Within r2SCAN, Sc2MnAl3 (R-3m) is found to have a partial DOS of Sc 3d states at E_F per eV and Sc atom of 0.94, a partial DOS of Mn 3d states at E_F per eV and Mn atom of 0.52 and a partial DOS of Al 3p states at E_F per eV and Al atom of 0.20.

YMg5In6 (Immm) was studied in r2SCAN, where its partial DOS of Y 4d states at E_F per eV and Y atom equals 0.90, its partial DOS of In 5s states at E_F per eV and In atom equals 0.082 and its partial DOS of In 5p states at E_F per eV and In atom equals 0.41.